Computed values

Compound & Symmetry & Case & Functional & Remark & Result \\
\hline
HfZrAsP & P-3m1 & (11-20) surface, 7.4 Å film & DFT-PBEsol & - & calculated band gap 0.00 eV \\
Zr-Ti-Ir compound Zr₅TiIr₂ & No. 115 & - & hybrid DFT (HSE06) & doubtful: it includes the strain energy of another functional's geometry & energy of mixing from Ti3Ir and Zr3Ir in the Pm-3n structure 25.81 meV/atom \\
Y2Zn2In & P4/mbm & neutral In-on-Y antisite, 30-atom cell, from the pure elements & r2SCAN+SOC & doubtful: it includes the strain energy of another functional's geometry & formation energy 1.20 eV \\
La₈SiGe₅ & No. 82 & neutral Laᵢ defect, cell size N_atoms = 28 & DFT-PBEsol & - & density of states within about 0.4 eV of the Fermi level 0.653 states/eV per atom \\
V-Mo compound V₃Mo & No. 225 & neutral Vac_V defect (next to 8 V), 32-atom cell, V-rich growth conditions & DFT-PBEsol & - & formation energy 2.93 eV \\
InGa5N3PAs2 & Cm & - & DFT (r2SCAN) & - & density 5.539 g/cm³; mean distance to the nearest neighbour 2.121 Å; lattice constant a 6.255 Å; lattice constant b 10.84 Å; lattice constant c 6.070 Å; β of the conventional cell 90.18 ° \\
rubidium sodium manganese hydride (Rb₂NaMnH₆) & No. 164 & (112̄0)-oriented surface, 5.9 Å thick layer & r2SCAN+SOC & doubtful: it includes the strain energy of another functional's geometry & surface energy 0.26 J/m2 \\
Zn2TaN3 & Cmc21 & (100) surface, 9.7 Å film & SCAN+rVV10 & doubtful: it includes the strain energy of another functional's geometry & surface energy 1.28 J/m2 \\